DFT results

r2SCAN+rVV10 and r2SCAN predicts that In$_{5}$P$_{3}$S$_{3}$ (Pmm2) (remark: signs depend on the cell's orientation) has a piezoelectric stress coefficient e$_{15}$ of -0.13 C m⁻², a piezoelectric stress coefficient e$_{24}$ of -0.31 C m⁻², a piezoelectric stress coefficient e$_{31}$ of 0.11 C m⁻², a piezoelectric stress coefficient e$_{32}$ of -0.12 C m⁻² and a piezoelectric stress coefficient e$_{33}$ of 0.03 C m⁻². r2SCAN+rVV10 and r2SCAN predicts that Ag$_{2}$In$_{2}$SiSe$_{6}$ (Cc) (remark: signs depend on the cell's orientation) has a piezoelectric stress coefficient e$_{31}$ of -0.02 C m⁻², a piezoelectric stress coefficient e$_{32}$ of 0.08 C m⁻², a piezoelectric stress coefficient e$_{33}$ of -0.31 C m⁻² and a piezoelectric stress coefficient e$_{35}$ of -0.12 C m⁻². r2SCAN predicts that RhNbO$_{4}$ (I4$_{1}$md) (remark: signs depend on the cell's orientation) has a piezoelectric stress coefficient e$_{15}$ of -1.29 C m⁻², a piezoelectric stress coefficient e$_{31}$ of 0.24 C m⁻² and a piezoelectric stress coefficient e$_{33}$ of 0.74 C m⁻². r2SCAN gives VBO$_{4}$ (I$\bar{4}$) (remark: signs depend on the cell's orientation) a piezoelectric stress coefficient e$_{14}$ of -0.14 C m⁻², a piezoelectric stress coefficient e$_{15}$ of 0.25 C m⁻², a piezoelectric stress coefficient e$_{31}$ of 0.12 C m⁻² and a piezoelectric stress coefficient e$_{36}$ of -0.07 C m⁻².